Q: What does DFT-PBEsol give for the (110) surface of CeSi2 [I41/amd] (8.6 Å film) (remark: doubtful: the average over energy may be far from the value at the Fermi level itself, and can even change the other way)?
A: The density of states within about 0.2 eV of the Fermi energy is 2.099 states/eV per atom.

Task: estimate the DFT-r2SCAN result for a (110) slab of SrZrPt2 (about 10 Å thick (on the ordered crystal's own axes), with Ba for the outermost Sr).
Answer: density of states within about 0.2 eV of the Fermi energy 0.541 states/eV per atom